First-principles data

When a magnesium substitutional on boron complexed with a nitrogen monovacancy in hexagonal boron nitride (at the measured lattice, charge -1, spin 1/2, about Cs symmetry, nucleus: B with 2 N at 1.46 to 1.55 Å, with the most spin, mean of 2 alike) is calculated with HSE (remark: in a test radical the isotropic part was over 25% off the all-electron value), the ¹¹B Fermi contact term A$_{iso}$ is 16.4 MHz and the A$_{dip}$(¹¹B) (A∥ = A$_{iso}$ + 2A_dip) is 16.7 MHz.